DFT results

When GaAs [F4̄3m, No. 216] (under a constant hydrostatic pressure of 8 GPa, in tension along [100], other stresses relaxed, stress and strain counted from the hydrostatic state) is calculated with DFT (r2SCAN) (remark: past the first instability in r2SCAN), the enthalpy change ΔH at a tensile strain of 25% is 394.3 meV/atom.